Simulation summary

(100)-oriented orthorhombic SnCdCu₂Se₂S₂ surface (Fmm2), Cu₂Se₂ termination above CdSnS₂, from the bulk band edges by r2SCAN → ionization potential 5.60 eV
(100)-oriented orthorhombic Ti₂SrO₅ surface (Cmcm), Ti2SrO5 termination above Ti2SrO5, from the bulk band edges by r2SCAN → ionization potential 5.70 eV
(112)-oriented tetragonal CdCuF₄ surface (I4/mcm), F termination above 2 F, from the bulk band edges by HSE06 → ionization potential 9.31 eV
(131̄)-oriented monoclinic CrP₄ surface (C2/c), P termination above 2 P, from the bulk band edges by HSE06 → ionization potential 5.24 eV
K2SeBr6 (P4/mnc), (100) surface, ending in half a plane of Br over half a plane of Br and K2SeBr2, from the bulk band edges by r²SCAN+rVV10 → ionization potential 6.84 eV
(010)-oriented orthorhombic Y₂SiO₄S surface (Pbcm), Y termination above 2 O, from the bulk band edges by r2SCAN → ionization potential 4.51 eV
tetragonal ZrOS (P4/nmm), (001) surface, ending in S over Zr, from the bulk band edges by r2SCAN → ionization potential 6.83 eV
(010)-oriented orthorhombic BeZnTe₂ surface (Pmn2₁), ZnTe termination above BeTe, from the bulk band edges by r²SCAN+rVV10 → ionization potential 5.26 eV
(110)-oriented orthorhombic Cd₂HgTe₂Se surface (Cmc2₁), HgCdTeSe termination above Cd, from the bulk band edges by HSE06 → ionization potential 5.69 eV
(010)-oriented triclinic C₂H₆K₃O₈P surface (P1̄), half a layer of K termination above H, from the bulk band edges by HSE06 → ionization potential 5.56 eV
(001)-oriented monoclinic C₂H₃CuN₄S surface (P2₁/c), half a layer of N termination above H, from the bulk band edges by r²SCAN+rVV10 → ionization potential 5.68 eV
delafossite AgFeO2 (R-3m), (11-20) surface, ending in AgFeO2 over AgFeO2, from the bulk band edges by HSE06 → ionization potential 5.82 eV
(010)-oriented orthorhombic ordered Ba₀.₇₅Ca₀.₂₅O surface (Amm2), half a layer of Ba termination above O, from the bulk band edges by HSE06 → ionization potential 3.38 eV
Ge3N4 (P31c), (10-10) surface, ending in 2 Ge over N, from the bulk band edges by r2SCAN → ionization potential 6.56 eV
BaSrLaBiO6 (P-1), (1-12) surface, ending in O over 2 O and O, from the bulk band edges by HSE06 → ionization potential 6.38 eV
(010)-oriented monoclinic Sn₉TiO₂₀ surface (C2/m), 5 O termination above TiSn₉O₁₀, from the bulk band edges by HSE06 → ionization potential 9.04 eV
juangodoyite Na2Cu(CO3)2 (P21/c), (001) surface, ending in NaO over CO, from the bulk band edges by r2SCAN → ionization potential 5.89 eV
(100)-oriented cubic TiBa₄P₄ surface (P4̄3n), 4 Ba (out of Ba₄P₂) termination above 2 Ba, 2 P, 4 P and 3 Ti, from the bulk band edges by r²SCAN+rVV10 → ionization potential 2.56 eV
(101̄0)-oriented rhombohedral Cr₃InMn₂Se₈ surface (R3̄m), half a layer of Cr₂Se₄ termination above Se, from the bulk band edges by HSE06 → ionization potential 5.83 eV
(112̄0)-oriented rhombohedral AlLiK₂F₆ surface, 2 F termination above K₂LiAlF₂, from the bulk band edges by HSE06 → ionization potential 10.06 eV
(110)-oriented monoclinic KSi₂P₃ surface (C2/c), 2 P termination above 2 Si, from the bulk band edges by HSE06 → ionization potential 5.11 eV
Na2TiCl4 (Pbam), (010) surface, ending in Cl over Ti, from the bulk band edges by HSE06 → ionization potential 4.81 eV
(111̄)-oriented monoclinic BeP₂ surface (C2/c), Be₃P₃ termination above BeP₅, from the bulk band edges by r2SCAN → ionization potential 5.09 eV
(001)-oriented monoclinic ordered CuAlSe₁.₅S₀.₅ surface (C2), Se termination above Al, from the bulk band edges by r2SCAN → ionization potential 5.43 eV
(011̄)-oriented triclinic Gd₂Si₂O₇ surface (P1̄), O termination above O and GdO, from the bulk band edges by HSE06 → ionization potential 7.36 eV
(001)-oriented orthorhombic CaSe₂O₅ surface (Pbca), O termination above O, from the bulk band edges by r2SCAN → ionization potential 6.59 eV
Sr2P4O12·6H2O (P-1), (001) surface, ending in H over O, H, H and O, from the bulk band edges by HSE06 → ionization potential 8.30 eV
(401̄)-oriented monoclinic SnY₂Te₄ surface (C2/m), half a layer of Sn termination above Te, from the bulk band edges by r²SCAN+rVV10 → ionization potential 4.66 eV
(101̄0)-oriented trigonal Ba₃P₂S₈ surface (P3̄m1), half a layer of Ba termination above 2 S, from the bulk band edges by HSE06 → ionization potential 5.59 eV
(110)-oriented tetragonal PdK₂Br₄ surface (P4/mmm), half a layer of K termination above Br, from the bulk band edges by r²SCAN+rVV10 → ionization potential 4.87 eV
(001)-oriented tetragonal ordered Hg₀.₄Cd₀.₆Se₀.₂S₀.₈ surface (I4̄m2), half a layer of Hg termination above Se, from the bulk band edges by HSE06 → ionization potential 5.76 eV
VO2 (Pca21), (110) surface, ending in O over V, from the bulk band edges by HSE06 → ionization potential 6.67 eV